Simulation summary

DFT (r2SCAN) predicts that tetragonal intermetallic BaMgPt<sub>2</sub>Al (I-4m2) (remark: metallic, and in good metals electrons carry most of the heat) has a carrier thermal conductivity at 300 K according to the Wiedemann–Franz law of 45 W/mK, a Pugh's ductility index (B/G) of 2.82, a longitudinal wave velocity of 3.61 km s⁻¹, a transverse acoustic velocity of 1.77 km s⁻¹, a mean sound velocity v<sub>m</sub> of 1.99 km s⁻¹, a Θ<sub>D</sub> of 212 K and a minimum lattice thermal conductivity κ<sub>min</sub> of 0.51 W/mK.